Calculated properties

An O atom (neighbours Ga at 1.85 Å (which has 4 O), Ga at 1.90 Å (3 O), In at 2.16 Å (5 O); 2.93 Å from the defect) at an O vacancy (charge 0; the missing O was bonded to 1 In, 1 Ga and 1 Zn; nearest metals Ga at 1.6 Å, Zn at 1.6 Å, In at 1.9 Å, Ga at 3.5 Å and Ga at 3.6 Å) in amorphous InGaZnO4 generated with a cooling rate of 3 K/ps (convolved with a 1 eV broadening function, energies calibrated on the observed peak of ZnO) was studied in r²SCAN with a full core hole (remark: such values missed their lab check; a learned potential made the glass), where its onset energy of the oxygen K-edge NEXAFS spectrum at the 0.25 Mb level equals 532.06 eV, its E_centroid (O K-edge XAS, 528–548 eV) equals 538.91 eV, its oxygen K-edge absorption peak energy (1st of 3 peaks) equals 533.6 eV, its position of the 2nd of 3 oxygen K-edge absorption peaks equals 538.9 eV and its energy position of peak 3 of 3 in the O K-edge absorption spectrum equals 543.0 eV.